DFT results

MgHg4Zn2Se7 (Imm2, no. 44) by r2SCAN (remark: doubtful: the gap is so narrow that the bands may be inverted) → conduction-band effective mass 0.04 m0
NaBaHgBi (F-43m, no. 216) by r2SCAN → conduction-band effective mass 0.19 m0
C5BCl2MnO5 (Fdd2, no. 43) by optB88-vdW → conduction-band effective mass 2.00 m0
C10H6Se2 (P-1, no. 2), at 1.5 GPa by rVV10 → conduction-band effective mass 1.16 m0